AgAuTa (110) (space group P4/nmm), 6.0 Å film by HSE06 -> electronic density of states near the Fermi level (within about 0.2 eV) 0.348 states/eV per atom
ordered Mg0.5Zn0.5Ga3 (space group P4/mmm), neutral Ga vacancy (V_{Ga}) (next to 8 Ga and 4 Mg), 32-atom cell by HSEsol -> electronic density of states near the Fermi level (within about 0.4 eV) 0.339 states/eV per atom
Ga2In3As3Sb2 (space group Imm2) by PET-MAD-S 1.6 (machine-learned potential) -> cell volume per atom 28.6 A^3/atom
RhScGe (space group P-62m) by HSE06 -> calculated energy band gap 0.00 eV
PtSnTe3S (space group P1) by LDA (remark: doubtful: it includes the strain energy of another functional's geometry) -> E_mix (ref. SnPtTe4 and SnPtS4, both C2/m) 32.07 meV per atom
AuCu3-type Tl3Tb by PBEsol (remark: not the ground state; doubtful) -> electronic density of states near the Fermi level (within about 0.4 eV) 1.817 states/eV per atom
Ti5Pt3 (space group Cmmm), neutral Pt vacancy (next to 4 Pt and 8 Ti), 32-atom cell, Pt-rich by HSE06 (remark: doubtful: it includes the strain energy of another functional's geometry) -> E_form 3.69 eV
Pd2CuIn (space group I4/mmm), (100) surface, 6.1 Å film by PBEsol -> electronic density of states near the Fermi level (within about 0.2 eV) 0.348 states/eV per atom
rock salt lead selenide, Be substitutional on Pb (Be_{Pb}), 1 in 16 by HSE06 -> calculated largest spacing between adjacent energy levels near the Fermi level 0.763 eV, calculated energy gap between occupied and unoccupied states 0.763 eV; vs measured: undoped PbSe (halite, Fm-3m): band gap 0.26 eV (298 K)
Zn2Pd9W (space group P4/mmm), Au substitutional on Pd (Au_{Pd}) (site 3 of 4), 11.1% Au by PBEsol -> electronic density of states near the Fermi level (within about 0.4 eV) 0.527 states/eV per atom
Sn3Hf2S10 (space group P-3m1), neutral S vacancy (V_{S}) (site 4 of 5), 45-atom cell, from the pure elements by HSE06+D3(BJ) (remark: doubtful: it includes the strain energy of another functional's geometry) -> E_form 2.07 eV
HgCd5O6 (space group C2/m) by HSE06 (remark: doubtful) -> calculated minimum direct energy gap 0.328 eV